Q: What does ωB97M-V/SMD//B3LYP-D4 give for the aqueous cleavage of the Si-H bond of Si(GeH3)(SiH3)2-H (a cluster model of SiGe) by OH⁻ (3 further explicit waters, etchant at 1 mol/L, associative path) (remark: this method missed its lab check)?
A: The gas-phase electronic part of the Gibbs energy barrier at 25 °C is -50.0 kJ/mol, the continuum solvation part of the Gibbs energy barrier at 25 °C is 67.0 kJ/mol, the zero-point part of the Gibbs energy barrier at 25 °C is 4.2 kJ/mol, the thermal enthalpy part of the Gibbs energy barrier at 25 °C is -2.1 kJ/mol and the entropic (-TΔS) part of the Gibbs energy barrier at 25 °C is 58.5 kJ/mol.

Task: estimate the ωB97M-V/SMD//B3LYP-D4 result for the oxidative attack of HO2⁻ on the Si–Si bond of the Si(OH)3–SiH3 cluster model of Si in water (stepwise oxidation mechanism, 6 additional explicit waters, etchant concentration 1 mol/L) (remark: this method missed its lab check).
Answer: gas-phase electronic part of the Gibbs energy barrier at 25 °C 55.9 kJ/mol, continuum solvation part of the Gibbs energy barrier at 25 °C -9.0 kJ/mol, zero-point part of the Gibbs energy barrier at 25 °C -5.9 kJ/mol, thermal enthalpy part of the Gibbs energy barrier at 25 °C 2.1 kJ/mol and entropic (-TΔS) part of the Gibbs energy barrier at 25 °C -3.4 kJ/mol

Q: What does ωB97M-V/SMD//B3LYP-D4 give for the Si-O bond-breaking step in wet etching of Sn silicate by aqueous OH⁻ (cluster model Si(OH)3-OSn(OH)3) (associative pathway, 3 additional explicit waters, etchant concentration 1 mol/L) (remark: this method missed its lab check; the metal has fewer neighbors than in many solids, so may react far more easily than its film; the metal may hold too few waters; forms with a further bridge, which can be much lower, were left out)?
A: The gas-phase electronic part of the Gibbs energy barrier at 25 °C is 116.2 kJ/mol, the continuum solvation part of the Gibbs energy barrier at 25 °C is -1.4 kJ/mol, the zero-point part of the Gibbs energy barrier at 25 °C is -17.2 kJ/mol, the thermal enthalpy part of the Gibbs energy barrier at 25 °C is -1.7 kJ/mol and the entropic (-TΔS) part of the Gibbs energy barrier at 25 °C is 2.8 kJ/mol.

Q: What does ωB97M-V/SMD//B3LYP-D4 give for Cl⁻-mediated splitting of Al(OH)2(H2O)-OAl(OH)2(H2O) (Al2O3 model cluster) at its Al–O bond under aqueous conditions (3 additional explicit water molecules, 1 M etchant, pathway in which the metal first binds the incoming group) (remark: this method missed its lab check; the metal has fewer neighbors than in many solids, so may react far more easily than its film; the metal may hold too few waters; ωB97M-V's barriers on metals are below measured ones; forms with a further bridge, which can be much lower, were left out)?
A: The gas-phase electronic part of the Gibbs energy barrier at 25 °C is 41.6 kJ/mol, the continuum solvation part of the Gibbs energy barrier at 25 °C is -1.0 kJ/mol, the zero-point part of the Gibbs energy barrier at 25 °C is -0.8 kJ/mol, the thermal enthalpy part of the Gibbs energy barrier at 25 °C is -1.7 kJ/mol and the entropic (-TΔS) part of the Gibbs energy barrier at 25 °C is 3.8 kJ/mol.

Q: What does ωB97M-V/SMD//B3LYP-D4 give for the aqueous cleavage of the Si-C bond of SiF-CH2 at a corner of the cage Si4(CH2)6, whose other corners bear H (a cluster model of SiC) by HF2⁻ (associative pathway, 3 additional explicit waters, etchant concentration 1 mol/L) (remark: this method missed its lab check)?
A: The gas-phase electronic part of the Gibbs energy barrier at 25 °C is 34.1 kJ/mol, the continuum solvation part of the Gibbs energy barrier at 25 °C is 70.4 kJ/mol, the zero-point part of the Gibbs energy barrier at 25 °C is 2.0 kJ/mol, the thermal enthalpy part of the Gibbs energy barrier at 25 °C is 2.5 kJ/mol and the entropic (-TΔS) part of the Gibbs energy barrier at 25 °C is 50.1 kJ/mol.

Q: What does ωB97M-V/SMD//B3LYP-D4 give for the aqueous cleavage of the Si-O bond of Si(OH)3-OC2H5 (a cluster model of deposited SiO2) by acid hydrolysis with H3O⁺ (3 further explicit waters, etchant at 1 mol/L, associative path) (remark: this method missed its lab check; probably too high, as the hydronium must stay beside the bond)?
A: The gas-phase electronic part of the Gibbs energy barrier at 25 °C is -56.7 kJ/mol, the continuum solvation part of the Gibbs energy barrier at 25 °C is 52.0 kJ/mol, the zero-point part of the Gibbs energy barrier at 25 °C is 10.6 kJ/mol, the thermal enthalpy part of the Gibbs energy barrier at 25 °C is -6.2 kJ/mol and the entropic (-TΔS) part of the Gibbs energy barrier at 25 °C is 67.9 kJ/mol.

Task: estimate the ωB97M-V/SMD//B3LYP-D4 result for the aqueous cleavage of the Si-Si bond of SiH3-SiH3 (a cluster model of silicon) by H2F3⁻ (3 further explicit waters, etchant at 1 mol/L, associative path) (remark: this method missed its lab check).
Answer: gas-phase electronic part of the Gibbs energy barrier at 25 °C 28.7 kJ/mol, continuum solvation part of the Gibbs energy barrier at 25 °C 17.3 kJ/mol, zero-point part of the Gibbs energy barrier at 25 °C -2.3 kJ/mol, thermal enthalpy part of the Gibbs energy barrier at 25 °C 1.3 kJ/mol and entropic (-TΔS) part of the Gibbs energy barrier at 25 °C 44.7 kJ/mol

Q: What does ωB97M-V/SMD//B3LYP-D4 give for the aqueous cleavage of the Sc-O bond of Sc(OH)F(H2O)-OSc(OH)2(H2O) (a cluster model of Sc2O3) by OH⁻ (3 further explicit waters, etchant at 1 mol/L, hydrolysis) (remark: this method missed its lab check; the metal has fewer neighbors than in many solids, so may react far more easily than its film; the metal may hold too few waters; ωB97M-V's barriers on metals are below measured ones; forms with a further bridge, which can be much lower, were left out)?
A: The gas-phase electronic part of the Gibbs energy barrier at 25 °C is 12.0 kJ/mol, the continuum solvation part of the Gibbs energy barrier at 25 °C is 29.7 kJ/mol, the zero-point part of the Gibbs energy barrier at 25 °C is 1.8 kJ/mol, the thermal enthalpy part of the Gibbs energy barrier at 25 °C is -3.8 kJ/mol and the entropic (-TΔS) part of the Gibbs energy barrier at 25 °C is 7.1 kJ/mol.

Task: estimate the ωB97M-V/SMD//B3LYP-D4 result for the aqueous cleavage of the Si-Si bond of SiH2(OH)-SiH2BH3⁻ (a cluster model of boron-doped silicon) by F⁻ (3 further explicit waters, etchant at 1 mol/L, associative path) (remark: this method missed its lab check; continuum solvation is poor at so high a charge).
Answer: gas-phase electronic part of the Gibbs energy barrier at 25 °C 292.4 kJ/mol, continuum solvation part of the Gibbs energy barrier at 25 °C -227.6 kJ/mol, zero-point part of the Gibbs energy barrier at 25 °C 0.6 kJ/mol, thermal enthalpy part of the Gibbs energy barrier at 25 °C -5.7 kJ/mol and entropic (-TΔS) part of the Gibbs energy barrier at 25 °C 66.4 kJ/mol

Task: estimate the ωB97M-V/SMD//B3LYP-D4 result for the splitting of AlF2(H2O)-OAl(OH)2(H2O) (Al2O3 model cluster) at the Al–O bond by H2O2 (its O–O bond remaining unbroken) under aqueous conditions (3 additional explicit water molecules, 1 M etchant, pathway in which the metal first binds the incoming group) (remark: this method missed its lab check; the metal has fewer neighbors than in many solids, so may react far more easily than its film; the metal may hold too few waters; ωB97M-V's barriers on metals are below measured ones; forms with a further bridge, which can be much lower, were left out).
Answer: gas-phase electronic part of the Gibbs energy barrier at 25 °C 68.4 kJ/mol, continuum solvation part of the Gibbs energy barrier at 25 °C -10.3 kJ/mol, zero-point part of the Gibbs energy barrier at 25 °C -5.6 kJ/mol, thermal enthalpy part of the Gibbs energy barrier at 25 °C -0.8 kJ/mol and entropic (-TΔS) part of the Gibbs energy barrier at 25 °C 1.6 kJ/mol

Task: estimate the ωB97M-V/SMD//B3LYP-D4 result for the aqueous cleavage of the Si-F bond of Si(OH)3-F by acid hydrolysis with H3O⁺ (3 further explicit waters, etchant at 1 mol/L, associative path) (remark: this method missed its lab check; probably too high, as the hydronium must stay beside the bond).
Answer: gas-phase electronic part of the Gibbs energy barrier at 25 °C 31.2 kJ/mol, continuum solvation part of the Gibbs energy barrier at 25 °C 9.3 kJ/mol, zero-point part of the Gibbs energy barrier at 25 °C 2.8 kJ/mol, thermal enthalpy part of the Gibbs energy barrier at 25 °C -4.5 kJ/mol and entropic (-TΔS) part of the Gibbs energy barrier at 25 °C 59.1 kJ/mol

Task: estimate the ωB97M-V/SMD//B3LYP-D4 result for the HF2⁻-induced splitting of the Si–N bond of the water-solvated silicon nitride cluster Si(NH2)F2-NH2 (associative pathway, 3 additional explicit waters, etchant concentration 1 mol/L) (remark: this method missed its lab check; ωB97M-V's Si-N barriers are far below those from measured etch rates).
Answer: gas-phase electronic part of the Gibbs energy barrier at 25 °C -48.2 kJ/mol, continuum solvation part of the Gibbs energy barrier at 25 °C 28.7 kJ/mol, zero-point part of the Gibbs energy barrier at 25 °C 10.3 kJ/mol, thermal enthalpy part of the Gibbs energy barrier at 25 °C -0.1 kJ/mol and entropic (-TΔS) part of the Gibbs energy barrier at 25 °C 49.0 kJ/mol

Q: What does ωB97M-V/SMD//B3LYP-D4 give for the Si-O bond-breaking step in wet etching of Ti silicate by aqueous OH⁻ (cluster model Si(OH)3-OTi(OH)3) (associative pathway, 3 additional explicit waters, etchant concentration 1 mol/L) (remark: this method missed its lab check; the metal has fewer neighbors than in many solids, so may react far more easily than its film; the metal may hold too few waters; forms with a further bridge, which can be much lower, were left out)?
A: The gas-phase electronic part of the Gibbs energy barrier at 25 °C is 100.5 kJ/mol, the continuum solvation part of the Gibbs energy barrier at 25 °C is -14.2 kJ/mol, the zero-point part of the Gibbs energy barrier at 25 °C is -8.0 kJ/mol, the thermal enthalpy part of the Gibbs energy barrier at 25 °C is -4.2 kJ/mol and the entropic (-TΔS) part of the Gibbs energy barrier at 25 °C is 7.6 kJ/mol.

Task: estimate the ωB97M-V/SMD//B3LYP-D4 result for the aqueous oxidation of the Ge-Si bond of GeH-Si at a corner of a ten-atom cage cut from silicon and capped with H, as on a (111) face, with Si elsewhere (a cluster model of SiGe) by H2O2 (stepwise oxidation mechanism, 3 additional explicit waters, etchant concentration 1 mol/L) (remark: this method missed its lab check; ωB97M-V's barriers for Ge and SiGe are far above those from measured etch rates).
Answer: gas-phase electronic part of the Gibbs energy barrier at 25 °C 52.0 kJ/mol, continuum solvation part of the Gibbs energy barrier at 25 °C 19.2 kJ/mol, zero-point part of the Gibbs energy barrier at 25 °C -1.9 kJ/mol, thermal enthalpy part of the Gibbs energy barrier at 25 °C -2.5 kJ/mol and entropic (-TΔS) part of the Gibbs energy barrier at 25 °C 58.6 kJ/mol

Q: What does ωB97M-V/SMD//B3LYP-D4 give for the aqueous cleavage of the Si-N bond of Si(NH2)2(OH)-NHSiH3 (a cluster model of silicon nitride) by acid hydrolysis with H3O⁺ (no further explicit waters, etchant at 1 mol/L, associative path) (remark: this method missed its lab check; probably overstates the barrier, as another protonated group would leave first; with so few waters the separated reactants lie too high, so the etchant seems too reactive; ωB97M-V's Si-N barriers are far below those from measured etch rates)?
A: The gas-phase electronic part of the Gibbs energy barrier at 25 °C is 128.6 kJ/mol, the continuum solvation part of the Gibbs energy barrier at 25 °C is 7.9 kJ/mol, the zero-point part of the Gibbs energy barrier at 25 °C is -14.6 kJ/mol, the thermal enthalpy part of the Gibbs energy barrier at 25 °C is -2.1 kJ/mol and the entropic (-TΔS) part of the Gibbs energy barrier at 25 °C is 4.2 kJ/mol.

Q: What does ωB97M-V/SMD//B3LYP-D4 give for NH3 attack on the germanium model cluster Ge(GeH3)(OH)2-GeH3 with Ge–Ge bond rupture in aqueous solution (reactants plus 3 explicit H2O, etchant conc. 1 M, direct non-adduct route) (remark: this method missed its lab check; ωB97M-V's barriers for Ge and SiGe are far above those from measured etch rates)?
A: The gas-phase electronic part of the Gibbs energy barrier at 25 °C is 137.9 kJ/mol, the continuum solvation part of the Gibbs energy barrier at 25 °C is -49.4 kJ/mol, the zero-point part of the Gibbs energy barrier at 25 °C is -7.7 kJ/mol, the thermal enthalpy part of the Gibbs energy barrier at 25 °C is -0.2 kJ/mol and the entropic (-TΔS) part of the Gibbs energy barrier at 25 °C is 51.1 kJ/mol.